First-principles data

Compound & Space group & Case & Theory & Result \\
\hline
ScInCdAl & Pmmm & - & PBEsol & elastic Debye temperature 343.6 K \\
Ca$_{2}$MoSeO$_{8}$ & I$\bar{4}$ & - & PBEsol & birefringence (extraordinary less ordinary index) -0.026 \\
Li$_{3}$Ga & Fm$\bar{3}$m & -2.4% biaxial strain parallel to (110) & HSEsol & computed band gap 0.0 eV \\
MgHg3ZnTe5 & R3m & at 4.5 GPa & PBEsol & volume 30 Å³ per atom \\
MoNi$_{4}$ & I4/m & - & PBEsol & density of states within about 0.2 eV of the Fermi level 1.031 states/eV per atom \\
Hf$_{4}$N$_{2}$AsTe & P$\bar{6}$m2 & - & HSE06 & computed band gap 0.0 eV \\
LaNiZn4 & P-6m2 & - & HSE12s & density of states within about 0.2 eV of the Fermi level 0.467 states/eV per atom \\
V$_{2}$Tl & I4/mmm & - & r2SCAN & volume 16 Å³ per atom \\